We ran DFT-PBE on a (110) slab of tetragonal C2HfNb in P4/mmm (4.6 Å thick layer) and found that its surface energy is 1.70 J m-2. We ran PET-OMat-S+D3(BJ) (machine-learned potential) on the (001) surface of CuZn2As2O8 in P-1 (12.6 Å film) and found that its surface energy is 0.46 J m-2. We ran DFT-PBE on a (111) slab of fluorite-type Cl2Sr (12.0 Å thick layer) and found that its surface energy is 0.20 J m-2. When the (11-20) surface of FeMo2 in P-3m1 (10.9 Å film) is calculated with EAM (force field), the surface energy is 2.00 J m-2. When the (110) surface of AgPAsI in Pmm2 (5.5 Å film) is calculated with PBE+D3(BJ) (remark: doubtful: it includes the strain energy of another functional's geometry), the surface energy is 0.23 J m-2. When a (10-10) slab of NiAs-type MgTe (10.9 Å thick layer) is calculated with DFT-PBEsol, the surface energy is 0.51 J m-2. When a (110) slab of rock-salt NZr in Fm-3m (11.2 Å thick layer) is calculated with WC (remark: doubtful: it includes the strain energy of another functional's geometry), the surface energy is 2.88 J m-2. We ran MACE-MPA-0 (machine-learned potential) on a (11-20) slab of trigonal Al2Ga2N3P in P3m1 (5.0 Å thick layer) and found that its surface energy is 1.16 J m-2. When a (110) slab of orthorhombic GeNi2Si in Pmm2 (4.6 Å thick layer) is calculated with DFT-PBE, the surface energy is 0.81 J m-2. We ran PET-OMat-S (machine-learned potential) on a (100) slab of tetragonal LaLiO4V in P4/nmm (7.6 Å thick layer) and found that its surface energy is 0.76 J m-2. We ran MACE-MPA-0 (machine-learned potential) on a (100) slab of monoclinic O4TiZr in P2_1 (14.5 Å thick layer) and found that its surface energy is 1.01 J m-2. When a (010) slab of monoclinic FLi2MnO2 in Cc (4.4 Å thick layer) is calculated with MS2 (remark: doubtful: it includes the strain energy of another functional's geometry), the surface energy is 1.37 J m-2. When a (001) slab of monoclinic MgPb in C2/m (10.7 Å thick layer) is calculated with r2SCAN+rVV10 (remark: doubtful: it includes the strain energy of another functional's geometry), the surface energy is 0.50 J m-2. When the (110) surface of chalcopyrite ZnSnP2 in I-42d (6.0 Å film) is calculated with DFT-PBE (remark: doubtful: it includes the strain energy of another functional's geometry), the surface energy is 0.79 J m-2. When a (100) slab of tetragonal O6SnSr2Ti in P4/mbm (11.3 Å thick layer) is calculated with optB88-vdW (remark: doubtful: it includes the strain energy of another functional's geometry), the surface energy is 1.33 J m-2. We ran MACE-MPA-0 (machine-learned potential) on the (10-10) surface of Be2Cr in P63/mmc (3.6 Å film) and found that its surface energy is 2.94 J m-2.